Calculated properties

| Compound | Space group | Case | Method | Heat of formation [eV per atom] | observed |
|---|---|---|---|---|---|
| Li4RhO4 | P42/mcm | - | r²SCAN | -1.36 | - |
| NaAu3S2 | Ibam, orthorhombic | - | r²SCAN+rVV10 | -0.40 | - |
| Ag2(HF2)F5 | C2, monoclinic | - | r²SCAN | -1.21 | - |
| Li3CrO4 | I-42m | - | r²SCAN+U | -2.16 | - |
| Ag2Fe3O2F7 | Ima2, orthorhombic | - | r²SCAN+U | -1.98 | - |
| Co3AlS8 | R-3 | - | r²SCAN | -0.52 | - |
| Th2Ru2Sn | Cmmm, orthorhombic | without spin polarization | r²SCAN | -0.61 | - |
| EuYIF4 | P4/nmm, tetragonal | - | r²SCAN | -3.79 | - |
| La2MgNiO6 | R-3 | - | r²SCAN | -2.83 | - |
| CsCl-type PdZn | - | - | r²SCAN | -0.58 | - |
| TaV4Mn5 | I4/mmm, tetragonal | - | r²SCAN | -0.15 | - |
| Cs2SnS2 | C2/m, monoclinic | - | r²SCAN | -1.09 | - |
| double perovskite Ca2MgTeO6 | - | - | PBE | -2.29 | - |
| YRuGe | P-62m | - | r²SCAN | -0.75 | - |
| Rb2CuSbCl6 | Fm-3m | - | r²SCAN+rVV10 | -1.51 | - |
| epsilon-Bi2O3 | Pccn | - | r²SCAN+D4 | -1.32 | Bi2O3 (P21/c): formation enthalpy -577 kJ/mol (298 K) |